Calculated properties

crystal & symmetry & method & result \\
\hline
In2La3 & I4/mmm & r²SCAN+SOC & volume 32.0 A^3/atom \\
CuZrHf & P4/mmm & PBEsol & bulk modulus 125 GPa \\